DFT results

crystal; symmetry; system; method; mean transverse strain [%]
cupric oxide; P42/mmc; -2.4% uniaxial strain along [001]; DFT (r2SCAN); 1.086
scheelite lanthanum niobate; -; -3% uniaxial strain along [001]; DFT (r2SCAN); 0.705
MnAgZnIn; P4mm; -1.5% uniaxial strain along [110]; DFT (r2SCAN); 0.437
SnSiGe2; P3m1; +4.5% uniaxial strain along [1-100]; DFT (r2SCAN); -0.878
CaPdNiP2; I-4m2; +3.6% uniaxial strain along [001]; DFT (r2SCAN); -1.120
delafossite silver gallium oxide; R-3m; -1% uniaxial strain along [0001]; DFT (r2SCAN); 0.236
CaAuSb; P63mc; +1.2% uniaxial strain along [1-100]; DFT (r2SCAN); -0.477
15R-zinc sulfide; -; +2.4% uniaxial strain along [11-20]; DFT (r2SCAN); -0.704
rutile iridium oxide; -; -3% uniaxial strain along [001]; DFT (r2SCAN); 1.116
CsRbK4Te2H2; I4/mmm; -1.5% uniaxial strain along [110]; DFT (r2SCAN); 0.322
1T-titanium diselenide; P-3m1; +3.6% uniaxial strain along [11-20]; r2SCAN+D3(BJ); -0.914
CaCo2Si2; I4/mmm; +3% uniaxial strain along [110]; DFT (r2SCAN); -0.638